DFT results

## tetragonal ruthenium bismuth chloride (RuBi₄Cl₂) [I4/m, no. 87]
r2SCAN+rVV10 shifted to the HSE06 gap results
refractive index at 589 nm (across c): 3.98
refractive index at 589 nm (along c): 4.27

## YBiO2F2 [P-4m2]
r2SCAN results
shear modulus: 43.4 GPa
Young's modulus: 117 GPa
Poisson ratio: 0.35
density: 7.25 g/cm³
hydrostatic bulk modulus: 132 GPa
universal anisotropy index: 1.5

## Li4PbRhO6 [C2]
HSE06 results
sizes of the largest moments within atomic spheres (Rh): 0.59 μB
sizes of the largest moments within atomic spheres (O): 0.11 μB

## orthorhombic europium ytterbium indium sulfide (EuYbInS₄) [Pnma, no. 62]
r2SCAN+rVV10 results
site moments (Eu): 6.54 μB
site moments (Yb): -0.56 μB